DFT results

Within DFT-HSE06, a neutral Cu vacancy (V_{Cu}) (4-fold site) in AlCu3Ga4La2 [P-4m2] (30-atom cell, from the pure elements) (remark: doubtful: it includes the strain energy of another functional's geometry) is found to have a defect formation enthalpy ΔHf of 1.33 eV.

Within optB88-vdW, a neutral Cd vacancy (site 2 of 2) in Cd4SnS5 [I4/mmm] (50-atom cell, from the pure elements) (remark: doubtful: it includes the strain energy of another functional's geometry) is found to have a defect formation enthalpy ΔHf of 1.50 eV.

Within rVV10, a neutral Nb vacancy (V_{Nb}) (site 4 of 4) in MoNb4S10 [R3m] (45-atom cell, from the pure elements) is found to have a defect formation enthalpy ΔHf of 5.00 eV.

A neutral B vacancy in Hf2BTe [R-3m] (28-atom cell, from the pure elements) was studied in DFT-HSE06 (remark: doubtful: it includes the strain energy of another functional's geometry), where its defect formation enthalpy ΔHf equals 2.53 eV.

A neutral B interstitial (B_{i}) in Hf3Ir2Mn [P4/mmm] (24-atom cell, from the pure elements) was studied in MACE-MPA-0 (machine-learned potential), where its defect formation enthalpy ΔHf equals 0.16 eV.

Within DFT-r2SCAN, a neutral Ti vacancy (V_{Ti}) in Ba3InO9Ti2 [P-3m1] (30-atom cell, from the pure elements) is found to have a defect formation enthalpy ΔHf of 15.28 eV.

A neutral C vacancy (V_{C}) (next to 2 C) in C3Cl4Se2 [P2_1/m] (36-atom cell, from the pure elements) was studied in rVV10, where its defect formation enthalpy ΔHf equals 2.01 eV.

A neutral Zn vacancy (V_{Zn}) (site 4 of 4) in ordered Hg0.2Zn0.8S0.6Se0.4 [Imm2] (30-atom cell, from the pure elements) was studied in DFT-r2SCAN, where its defect formation enthalpy ΔHf equals 4.11 eV.

Within r2SCAN+rVV10+SOC, the neutral Te self-interstitial (Te_{i}) in HgPbTe4Zn2 [Pmm2] (32-atom cell, from the pure elements) (remark: doubtful: it includes the strain energy of another functional's geometry) is found to have a defect formation enthalpy ΔHf of 0.50 eV.

A neutral Pd-on-Zr antisite defect (Pd_{Zr}) (13-fold site) in AgPdZr4 [P4/mmm] (24-atom cell, from the pure elements) was studied in DFT-PBEsol, where its defect formation enthalpy ΔHf equals 0.50 eV.

A neutral Rh-on-Hf antisite in HfIrRh2 [P4/mmm] (32-atom cell, from the pure elements) was studied in DFT-PBEsol, where its defect formation enthalpy ΔHf equals 3.39 eV.

Within MACE-MPA-0 (machine-learned potential), a neutral Nb-on-Al antisite defect (Nb_{Al}) (site 3 of 3) in Al5Co6Nb [Cmmm] (36-atom cell, from the pure elements) is found to have a defect formation enthalpy ΔHf of 1.03 eV.